DFT results

Formula	Symmetry	Case	Functional	Remark	Isotropic ²⁷Al HFCC [MHz]	²⁷Al dipolar hyperfine coupling b (A∥ = a_iso + 2b) [MHz]
wurtzite AlN	P63mc	Ta_{Al}, charge -1, spin 3/2, about Cs symmetry, nucleus: Al with 4 N at 1.82 to 1.90 Å, 3.21 Å from the atom with the most spin, mean of 2 alike	DD-PBE0 on HSE06 geometries	sensitive to the k-mesh; the isotropic part lacks core polarization	20.4	1.00
alpha-Al2O3	R-3c	Si_{Al}-N_{O}, charge +1, spin 1/2, about C1 symmetry, nucleus: Al with 5 O at 1.82 to 1.99 Å and 1 N at 2.16 Å, 2.16 Å from the atom with the most spin	PBEsol on HSE06 geometries	the isotropic part lacks core polarization	4.01	3.26